DFT results

ordered LaCo2Si0.5Ge0.5N (Amm2, No. 38), spins alternating (010) planes
functional: DFT-HSE06
calculated band gap: 0.00 eV

SbSeCl (C2)
functional: DFT (LDA)
remark: doubtful: the gap is so narrow that the bands may be crossed or inverted
calculated band gap: 0.13 eV

ordered Mg0.4Cd0.6Se0.6Te0.4 (R3m, No. 160), -3% biaxial strain in the (10-10) plane
functional: DFT-PBEsol
calculated band gap: 0.21 eV

α-O (C2/m), +2% uniaxial strain along [010]
functional: PBEsol+SOC
calculated band gap: 1.43 eV

In4AgAu3 (R3, No. 146)
functional: DFT (LDA)
calculated band gap: 0.00 eV

Ga6Fe5Mn (Immm, No. 71)
functional: DFT-r2SCAN
remark: not the ground state
calculated band gap: 0.00 eV

Ti4C3As (R-3m)
functional: DFT-r2SCAN
calculated band gap: 0.00 eV

rhenium(VI) fluoride (R-3, No. 148), at 4 GPa
functional: rVV10
calculated band gap: 0.00 eV